[HSE06] N on O's site near the interface of amorphous Al2O3 on amorphous InGa3Zn2O8, 0.2 Å into the amorphous InGa3Zn2O8 from interface 1, at a site bonded to 1 Al + 1 Ga + 1 Zn (remark: one site in one model; a nearby site is lower; a lower state of another sort isn't counted; includes a wider rearrangement of the stack; not converged with the cell's size; this method missed its lab check): transition level above valence band of amorphous InGa3Zn2O8 (+4/+3) = 1.40 eV, transition level below conduction band of amorphous InGa3Zn2O8 (+4/+3) = 1.46 eV, transition level above valence band of amorphous Al2O3 (+4/+3) = 1.14 eV, transition level below conduction band of amorphous Al2O3 (+4/+3) = 4.29 eV, transition level above valence band of amorphous InGa3Zn2O8 (+3/+2) = 1.76 eV, transition level below conduction band of amorphous InGa3Zn2O8 (+3/+2) = 1.10 eV
[r²SCAN on HSE06 geometries] HfZrO4 [Pc], La on Hf's site next to a vacancy of O, polar orthorhombic phase, Hf and Zr in alternate (001) planes, charge +2, spin 1/2, on the O site with 2 Hf and 1 Zr at a mean 2.11 Å, about C1 symmetry, nucleus: O with 2 Hf at 2.14 to 2.20 Å, 1 Zr at 2.28 Å and 1 O at 2.33 Å, with the most spin (remark: the defect's images may have set the spin's place): quadrupole coupling eQVzz/h of ¹⁷O = -8.67 MHz, net spin on the atom (in its Voronoi cell) = 0.567 electrons